formula; space group; case; theory; remark; volume [Å3/atom]
monoclinic NaLi2Sc3N3Cl3; #8; (010) biaxial strain, ε = +2.4%; r2SCAN+rVV10; -; 15.3
orthorhombic TiSi; #65; -; PBEsol; -; 14.2
monoclinic WMo2S6; #8; uniaxially strained by +0.75% along [010]; GFN1-xTB (tight binding); -; 17.4
Au2Ni3Sn2; Cm; -2.4% uniaxial strain along [010]; PET-OMat-S (machine-learned potential); -; 16.8
zinc blende Si0.5Ge0.5; #216; -; LAK; -; 22.2
trigonal HfZrVN3; #156; (0001) biaxial strain, ε = -0.8%; PBEsol; doubtful; 10.5
tetragonal Ba2CaTeO6; #87; -; SCAN; doubtful; 14.8
hexagonal MoReS4; #187; -; PBE+D3(BJ); -; 17.0